First-principles data

the reaction HCHO* → HCO* + H* on Mo(110) precovered with 1.8 CH2CHCHCH2 per nm², 1.12 nm² cell; r2SCAN+rVV10//rev-vdW-DF2 (remark: the same calculation in rev-vdW-DF2 missed its lab check on clean surfaces' barriers; the layer has a lower arrangement that the search missed; any barrier to entering the layer is left out); TS energy vs. gas-phase reactant -2.30 eV
reaction chd* → cyclo[CH2CHCHCHCHCH]* + H* on Ru(0001) precovered with 1.3 PhEt per nm², 1.59 nm² cell, PhEt: ethylbenzene, chd: 1,3-cyclohexadiene; rev-vdW-DF2 (remark: this method missed its lab check on clean surfaces' barriers; any barrier to entering the layer is left out; the top lies below the separated reactants or products); TS energy vs. gas-phase reactant -2.04 eV
the reaction Rh(CH2CHCHCH2)(Cp)* → Rh(Cp)* + CH2CHCHCH2* on Rh(111) precovered with 7.6 CO per nm², 1.57 nm² cell; r2SCAN+rVV10//rev-vdW-DF2 (remark: the same calculation in rev-vdW-DF2 missed its lab check on clean surfaces' barriers; a lower path may have been missed; DFT didn't follow the whole path; the slab's lower magnetic state isn't used); TS energy vs. gas-phase reactant -2.03 eV